| crystal | functional | remark | Mo-C distance in the transition state (breaking bond) [Å] | net Bader charge on the adsorbate in the transition state [e] | zero-point correction to the forward barrier [eV] |
|---|---|---|---|---|---|
| Mo(cyclo-CCHCHCHCHCH)(C₆H₆)* → Mo(C₆H₆)* + cyclo-CCHCHCHCHCH* on Mo(110) | rev-vdW-DF2 | the saddle has no imaginary mode on a rigid slab | 2.83 | -1.93 | -0.01 |